{"formula": "CuNiTi", "sg": "No. 107", "xc": "DFT (r2SCAN)", "net magnetization [μB per atom]": 0.00}
{"formula": "F4LiO2Re", "sg": "No. 20", "xc": "DFT (r2SCAN)", "cell volume per atom [Å³ per atom]": 15.0}
{"formula": "O6RaRu2", "sg": "No. 162", "xc": "DFT (r2SCAN)", "crystallographic density D_x [g/cm3]": 6.24, "energy above the convex hull of competing phases [meV/atom]": -37, "cohesive energy [eV atom⁻¹]": 5.09}
{"formula": "CsFe2As2", "sg": "I4/mmm", "xc": "DFT (r2SCAN)", "crystallographic density D_x [g/cm3]": 5.38, "cohesive energy [eV atom⁻¹]": 3.53, "electronic density of states at the Fermi level N(E_F) [per eV per atom]": 0.38}
{"formula": "VOIBr6", "sg": "P-1", "xc": "hybrid DFT (HSE06)", "theoretical min. direct gap [eV]": 2.08}
{"formula": "Fe3Li3O8Sb", "sg": "No. 12", "xc": "r2SCAN+U+V (U and V by linear response)", "highest r2SCAN+U+V on-site magnetic moment [Bohr magnetons]": 4.05}
{"formula": "BaBiHgK", "sg": "No. 216", "xc": "DFT (r2SCAN)", "cell volume per atom [Å³ per atom]": 37.2}
{"formula": "AgF8Sn", "sg": "No. 9", "xc": "DFT (r2SCAN)", "net magnetization [μB per atom]": 0.00}
{"formula": "O4TcV", "sg": "No. 109", "xc": "DFT (r2SCAN)", "net magnetization [μB per atom]": 0.00}
{"formula": "Al2Sn2Sr3", "sg": "No. 71", "xc": "DFT (r2SCAN)", "E_form [eV atom⁻¹]": -0.62}
{"formula": "Cr2CsF5", "sg": "No. 189", "xc": "r2SCAN+U", "net magnetization [μB per atom]": 0.00}
{"formula": "AgCuF6Tl2", "sg": "No. 225", "xc": "r2SCAN+rVV10", "saturation magnetisation μ_0M_s [T]": 0.00}
{"formula": "Cu4Dy3Ge4", "sg": "No. 71", "xc": "DFT (PBE)", "shear modulus μ [GPa]": 67.2, "Young's modulus [GPa]": 164}
{"formula": "F6MnPd2", "sg": "No. 146", "xc": "r2SCAN+U", "cell volume per atom [Å³ per atom]": 14.8}
{"formula": "Co2Si2Th", "sg": "No. 139", "xc": "DFT (PBE)", "crystallographic density D_x [g/cm3]": 8.57, "cohesive energy [eV atom⁻¹]": 5.89, "electronic density of states at the Fermi level N(E_F) [per eV per atom]": 0.62}
{"formula": "Be5H12Li2", "sg": "No. 82", "xc": "DFT (PBE)", "net magnetization [μB per atom]": 0.00}
{"formula": "Cl9Fe2Na7O2", "sg": "No. 71", "xc": "r2SCAN+U+rVV10", "E_form [eV atom⁻¹]": -1.83}
{"formula": "MgO3Te", "sg": "No. 148", "xc": "hybrid DFT (HSE06)", "theoretical min. direct gap [eV]": 4.96}
{"formula": "F3Fe7O9", "sg": "No. 1", "xc": "r2SCAN+U", "cell volume per atom [Å³ per atom]": 10.8}
{"formula": "CoGeOsTa", "sg": "No. 216", "xc": "DFT (r2SCAN)", "shear modulus μ [GPa]": 66, "Young's modulus [GPa]": 183}
{"formula": "CsRbTe2", "sg": "P-6m2", "xc": "DFT (r2SCAN)", "E_form [eV atom⁻¹]": -1.02}
{"formula": "YCuTe2", "sg": "P3m1", "xc": "hybrid DFT (HSE06)", "net magnetization [μB per atom]": 0.00}
{"formula": "FeLi2N", "sg": "No. 191", "xc": "DFT (r2SCAN)", "largest atom-resolved magnetic moment [Bohr magnetons]": 2.38, "saturation magnetisation μ_0M_s [T]": 0.00, "abs(P(E_F)) [%]": 0.0, "min(E_non-FM) − E_FM [meV per magnetic atom]": -263}
{"formula": "high-temperature clinoenstatite (MgSiO3)", "sg": "C2/c", "xc": "DFT (r2SCAN)", "theoretical min. direct gap [eV]": 5.65, "expt.": "MgSiO3 (enstatite, Pbca): band gap 8.8 eV (300 K, normal-incidence specular reflectance)"}
{"formula": "BSe2Ta2", "sg": "No. 164", "xc": "r2SCAN+rVV10", "crystallographic density D_x [g/cm3]": 9.84, "cohesive energy [eV atom⁻¹]": 6.59, "electronic density of states at the Fermi level N(E_F) [per eV per atom]": 0.304}
{"formula": "CoCrLiO4", "sg": "No. 76", "xc": "DFT (r2SCAN)", "crystallographic density D_x [g/cm3]": 4.65, "cohesive energy [eV atom⁻¹]": 4.94, "electronic density of states at the Fermi level N(E_F) [per eV per atom]": 0.201}
{"formula": "Hg3S2", "sg": "No. 12", "xc": "r2SCAN+rVV10", "crystallographic density D_x [g/cm3]": 8.82, "energy above the convex hull of competing phases [meV/atom]": 58, "cohesive energy [eV atom⁻¹]": 1.81}
{"formula": "Ir2Mg3Sr", "sg": "No. 191", "xc": "DFT (r2SCAN)", "crystallographic density D_x [g/cm3]": 7.30, "cohesive energy [eV atom⁻¹]": 3.71, "electronic density of states at the Fermi level N(E_F) [per eV per atom]": 0.62}
{"formula": "AlCrF6Na", "sg": "No. 7", "xc": "r2SCAN+U", "remark": "the magnetic order is undecided", "net magnetization [μB per atom]": 0.44}
{"formula": "Ca5Sb2Si", "sg": "No. 166", "xc": "AFQMC on cohesion (against r2SCAN)", "change in cohesive energy on going from DFT to auxiliary-field QMC [eV atom⁻¹]": -0.18}
{"formula": "titanite-type MnO5Si2", "xc": "hybrid DFT (HSE06)", "theoretical energy band gap [eV]": 5.26}
{"formula": "orthorhombic CoTe2", "xc": "DFT (PBE)", "net magnetization [μB per atom]": 0.13}